Computed values

DFT (r2SCAN) gives Ir9RuNb2 (P4/mmm) an average DOS within approximately ±0.4 eV of the Fermi level of 0.689 states/eV per atom.

OFR2 predicts that Pd3SbO8 (R-3m) has an average DOS within approximately ±0.4 eV of the Fermi level of 0.475 states/eV per atom.

HSEsol gives Sn2InAg7Au2 (Amm2) an average DOS within approximately ±0.4 eV of the Fermi level of 0.273 states/eV per atom.

DFT (LDA) gives a Ga_Al center in AlTi7 (Fm-3m) (on 1 of 4 sublattice sites) an average DOS within approximately ±0.4 eV of the Fermi level of 1.536 states/eV per atom.

DFT (r2SCAN) gives Ga4N2PSb (Amm2) an average DOS within approximately ±0.4 eV of the Fermi level of 0.138 states/eV per atom.

DFT (r2SCAN) predicts that a neutral O_i center in Co4NbSc (F-43m) (24-atom host supercell) has an average DOS within approximately ±0.4 eV of the Fermi level of 1.166 states/eV per atom.

DFT (r2SCAN) gives a neutral Au_Al center (8-fold site) in Al3Au8La3 (P-1) (28-atom host supercell) an average DOS within approximately ±0.4 eV of the Fermi level of 0.485 states/eV per atom.

SOGGA11 predicts that a neutral B_i center in Pt2CoFe (I4/mmm) (32-atom host supercell) has an average DOS within approximately ±0.4 eV of the Fermi level of 0.974 states/eV per atom, a DOS spin polarization near E_F of -48.20 %, a total magnetic moment per cell of 42.22 μB and a maximum atom-resolved spin moment of 2.976 μB.

BEEF-vdW gives a Pd_Cu center (site 3 of 3) in SnGa3Cu4Sr2 (P-4m2) (6.25% Pd-doped) an average DOS within approximately ±0.4 eV of the Fermi level of 0.462 states/eV per atom.

hybrid DFT (HSE06) predicts that a neutral V_W center in WY3O7 (C2221) (44-atom host supercell) has an average DOS within approximately ±0.4 eV of the Fermi level of 0.161 states/eV per atom.

DFT (r2SCAN) predicts that a Fe_Pd center in A15 PdV3 (12.5% Fe-doped) has an average DOS within approximately ±0.4 eV of the Fermi level of 1.189 states/eV per atom.

DFT (r2SCAN) gives Ti4Ta4C7N (C2/m) (close pair) an average DOS within approximately ±0.4 eV of the Fermi level of 0.286 states/eV per atom.

DFT (LDA) predicts that a Ga_In center (11-fold site) in In3Ag3Ni4 (P-3m1) (on 1 of 9 sublattice sites) has an average DOS within approximately ±0.4 eV of the Fermi level of 0.582 states/eV per atom.

HISS predicts that a neutral Cu_Pd center in GaCu2PdSc4 (R-3m) (32-atom host supercell) has an average DOS within approximately ±0.4 eV of the Fermi level of 0.499 states/eV per atom.

DFT (PBEsol) gives a Pb_Ga center (next to 12 Ga) in Ga7Hf (Fm-3m) (on 1 of 28 sublattice sites) an average DOS within approximately ±0.4 eV of the Fermi level of 0.467 states/eV per atom.

DFT (PBEsol) gives Hf substituting for Zr in ZrTa3Nb4 (P4/mmm) (1 in 4) an average DOS within approximately ±0.4 eV of the Fermi level of 1.458 states/eV per atom.